* TaMo$_2$S$_3$Se$_3$ (Cm): r2SCAN+D3(BJ) density of states within about 0.2 eV of the Fermi level 0.321 states/eV per atom
* Sr$_3$RuFe$_2$O$_9$ (P-3m1), +0.5% isotropic strain within the (11-20) plane: HSE largest spin moment on one atom 3.961 μB
* W2Co3Al (P4/mmm), on the lattice of Ti2Co3Al: LDA density of states within about 0.2 eV of the Fermi level 1.523 states/eV per atom, spin polarisation near the Fermi level -16.41 %, largest spin moment on one atom 1.031 μB
* Rb2ScSbS4 (P2/m): r²SCAN mean distance from the S site to its 3 nearest neighbours 2.703 Å
* Sc3Au2Zn2Ge2 (Cm): r²SCAN elastic Debye temperature 301.2 K
* HfSb (P4/nmm): GGA-PBEsol volume 22.3 Å³/atom
* NiAgRu$_3$ (Cm): GGA-PBEsol energy of formation 0.33 eV/atom
* DyPtPb (F-43m), on the lattice of DyAuPb: PBEsol+U net moment 1.71 μB/atom